First-principles data

Compound & Case & Functional & d(Ce–O_carboxyl) [angstrom] & Ce–N_amine bond distance [angstrom] & Shortest bond distance between cerium and an aqua ligand [angstrom] & Ce–H2O bond length (max) [angstrom] \\
\hline
aqueous [Ce(C3H6NO2)(H2O)7]²⁺ & capped square antiprismatic, doublet, ligand bound by 1 amine N and 1 carboxyl O; ligand, in any protonation state: L-alaninate & B3LYP-D4/C-PCM with no outer waters & 2.436 & 2.651 & 2.596 & 2.656 \\